Simulation summary

We ran r²SCAN on Li2NbVTe4 in P-6m2 and found that its polycrystalline shear modulus in the Voigt-Reuss-Hill approximation is 34.75 GPa, its VRH Young's modulus is 85.35 GPa, its C11 is 110.7 GPa, its C12 is 30.15 GPa and its C13 is 29.06 GPa.

When F5MnTl2 in P4/mmm, tetragonal is calculated with PET-OMat-S (machine-learned potential), the polycrystalline shear modulus in the Voigt-Reuss-Hill approximation is 8.58 GPa, the VRH Young's modulus is 22.92 GPa, the C11 is 36.99 GPa, the C12 is 6.40 GPa, the C13 is 15.76 GPa and the C33 is 76.11 GPa.

When TiNi6As in P4/mmm is calculated with MACE-MPA-0 (machine-learned potential), the polycrystalline shear modulus in the Voigt-Reuss-Hill approximation is 78.67 GPa, the VRH Young's modulus is 206.6 GPa, the C11 is 262.7 GPa, the C12 is 143.4 GPa, the C13 is 140.0 GPa and the C33 is 287.9 GPa.

When LaMn2 in Fd-3m, cubic is calculated with SevenNet-l3i5 (machine-learned potential) (remark: not the ground state), the polycrystalline shear modulus in the Voigt-Reuss-Hill approximation is 7.55 GPa, the VRH Young's modulus is 22.08 GPa, the C11 is 107.0 GPa, the C12 is 91.75 GPa, the C44 is 7.49 GPa and the ν (Hill average) is 0.462.

We ran r²SCAN+D3(BJ) on SrB6 in Pm-3m and found that its polycrystalline shear modulus in the Voigt-Reuss-Hill approximation is 122.2 GPa, its VRH Young's modulus is 290.7 GPa, its C11 is 442.1 GPa, its C12 is 12.86 GPa, its C44 is 82.31 GPa and its ν (Hill average) is 0.189.

We ran PET-OMAD-S+D3(BJ) (machine-learned potential) on Al4As3P in Amm2, orthorhombic (at the lattice parameters of Ga4PAs3) and found that its polycrystalline shear modulus in the Voigt-Reuss-Hill approximation is 37.04 GPa, its VRH Young's modulus is 96.55 GPa, its ν (Hill average) is 0.303, its polycrystalline longitudinal sound velocity is 6.093 km s⁻¹, its v_t (polycrystal) is 3.237 km s⁻¹ and its Debye temperature derived from elastic moduli is 388.2 K.

When AgAl4Cu2Ir in P3m1, trigonal is calculated with MACE-MPA-0 (machine-learned potential), the polycrystalline shear modulus in the Voigt-Reuss-Hill approximation is 34.39 GPa, the VRH Young's modulus is 94.39 GPa, the C11 is 200.0 GPa, the C12 is 100.3 GPa, the C13 is 72.65 GPa and the C33 is 219.9 GPa.

When PPtY in P-6m2, hexagonal is calculated with PET-OMat-S (machine-learned potential), the polycrystalline shear modulus in the Voigt-Reuss-Hill approximation is 47.94 GPa, the VRH Young's modulus is 127.4 GPa, the C11 is 225.4 GPa, the C12 is 141.4 GPa, the C13 is 81.01 GPa and the C33 is 134.3 GPa.

When BiCl6InLi2 in R-3, rhombohedral is calculated with MACE-MPA-0 (machine-learned potential), the polycrystalline shear modulus in the Voigt-Reuss-Hill approximation is 6.81 GPa, the VRH Young's modulus is 17.73 GPa, the ν (Hill average) is 0.301, the polycrystalline longitudinal sound velocity is 2.800 km s⁻¹, the v_t (polycrystal) is 1.493 km s⁻¹ and the Debye temperature derived from elastic moduli is 160.0 K.

We ran PET-OMAD-S (machine-learned potential) on Hf3P4Zr in P3m1, trigonal and found that its polycrystalline shear modulus in the Voigt-Reuss-Hill approximation is 75.55 GPa, its VRH Young's modulus is 193.3 GPa, its C11 is 201.6 GPa, its C12 is 102.6 GPa, its C13 is 118.9 GPa and its C33 is 239.8 GPa.

We ran PET-OMat-S (machine-learned potential) on AsCu3Te4 in Pm, monoclinic and found that its polycrystalline shear modulus in the Voigt-Reuss-Hill approximation is 9.01 GPa, its VRH Young's modulus is 25.50 GPa, its ν (Hill average) is 0.415, its polycrystalline longitudinal sound velocity is 3.249 km s⁻¹, its v_t (polycrystal) is 1.236 km s⁻¹ and its Debye temperature derived from elastic moduli is 138.6 K.

When W4CoAl3 in Cm is calculated with PET-OMat-S (machine-learned potential), the polycrystalline shear modulus in the Voigt-Reuss-Hill approximation is 65.48 GPa, the VRH Young's modulus is 176.7 GPa, the ν (Hill average) is 0.349, the polycrystalline longitudinal sound velocity is 4.826 km s⁻¹, the v_t (polycrystal) is 2.324 km s⁻¹ and the Debye temperature derived from elastic moduli is 315.5 K.

When In2SSnTe2 in P3m1, trigonal is calculated with MACE-MPA-0 (machine-learned potential), the polycrystalline shear modulus in the Voigt-Reuss-Hill approximation is 14.66 GPa, the VRH Young's modulus is 39.09 GPa, the C11 is 61.60 GPa, the C12 is 30.58 GPa, the C13 is 30.65 GPa and the C33 is 47.31 GPa.

We ran SevenNet-0 (machine-learned potential) on RhCo5Ni4 in P3m1 and found that its polycrystalline shear modulus in the Voigt-Reuss-Hill approximation is 67.60 GPa, its VRH Young's modulus is 183.3 GPa, its C11 is 312.1 GPa, its C12 is 194.7 GPa, its C13 is 132.2 GPa and its C33 is 367.5 GPa.

When BiP3Y4 in Pm-3m, cubic is calculated with SOGGA11, the polycrystalline shear modulus in the Voigt-Reuss-Hill approximation is 48.14 GPa, the VRH Young's modulus is 118.0 GPa, the C11 is 168.0 GPa, the C12 is 23.50 GPa, the C44 is 36.48 GPa and the ν (Hill average) is 0.226.

When Hf3PtS7Se in P3m1, trigonal is calculated with rev-vdW-DF2, the polycrystalline shear modulus in the Voigt-Reuss-Hill approximation is 29.03 GPa, the VRH Young's modulus is 70.56 GPa, the C11 is 151.6 GPa, the C12 is 33.09 GPa and the C13 is 12.25 GPa.

We ran PET-OMAD-S (machine-learned potential) on Sr2AgBi in Fm-3m and found that its polycrystalline shear modulus in the Voigt-Reuss-Hill approximation is 20.27 GPa, its VRH Young's modulus is 50.75 GPa, its E − E(P4/mmm, form 1) is -104.0 meV per atom, its ν (Hill average) is 0.252, its polycrystalline longitudinal sound velocity is 3.050 km s⁻¹ and its v_t (polycrystal) is 1.758 km s⁻¹.

When NaRbS4Sc2 in P-6m2, hexagonal is calculated with PET-MAD-S 1.6+D3(BJ) (machine-learned potential), the polycrystalline shear modulus in the Voigt-Reuss-Hill approximation is 33.47 GPa, the VRH Young's modulus is 83.38 GPa, the C11 is 108.9 GPa, the C12 is 31.32 GPa, the C13 is 26.64 GPa and the C33 is 104.8 GPa.

When Fe5Pd2Pt in Cmmm, orthorhombic is calculated with PET-OMat-S (machine-learned potential), the polycrystalline shear modulus in the Voigt-Reuss-Hill approximation is 55.54 GPa, the VRH Young's modulus is 147.7 GPa, the ν (Hill average) is 0.330, the polycrystalline longitudinal sound velocity is 4.537 km s⁻¹, the v_t (polycrystal) is 2.285 km s⁻¹ and the Debye temperature derived from elastic moduli is 321.1 K.

When BaO6Rh2Sr in P3m1, trigonal is calculated with SevenNet-l3i5 (machine-learned potential), the polycrystalline shear modulus in the Voigt-Reuss-Hill approximation is 12.61 GPa, the VRH Young's modulus is 35.22 GPa, the C11 is 103.5 GPa, the C12 is 45.80 GPa, the C13 is 29.32 GPa and the C33 is 97.25 GPa.

We ran PET-OMat-S (machine-learned potential) on LiNiSnTb in F-43m, cubic and found that its polycrystalline shear modulus in the Voigt-Reuss-Hill approximation is 54.14 GPa, its VRH Young's modulus is 133.1 GPa, its C11 is 148.8 GPa, its C12 is 48.36 GPa, its C44 is 56.93 GPa and its ν (Hill average) is 0.229.

We ran EAM (force field) on FePd in Pm-3m, cubic (remark: not the ground state) and found that its polycrystalline shear modulus in the Voigt-Reuss-Hill approximation is 42.67 GPa, its VRH Young's modulus is 118.1 GPa, its C11 is 186.7 GPa, its C12 is 162.0 GPa, its C44 is 91.28 GPa and its ν (Hill average) is 0.384.

We ran MACE-MPA-0 (machine-learned potential) on Mn2NbO8V in P2/m, monoclinic and found that its polycrystalline shear modulus in the Voigt-Reuss-Hill approximation is 70.13 GPa, its VRH Young's modulus is 181.5 GPa, its ν (Hill average) is 0.294, its polycrystalline longitudinal sound velocity is 7.186 km s⁻¹, its v_t (polycrystal) is 3.881 km s⁻¹ and its Debye temperature derived from elastic moduli is 574.0 K.

We ran PET-OMat-S (machine-learned potential) on Ir7Ru in Fm-3m, cubic and found that its polycrystalline shear modulus in the Voigt-Reuss-Hill approximation is 215.8 GPa, its VRH Young's modulus is 531.2 GPa, its C11 is 551.2 GPa, its C12 is 218.2 GPa, its C44 is 256.6 GPa and its ν (Hill average) is 0.231.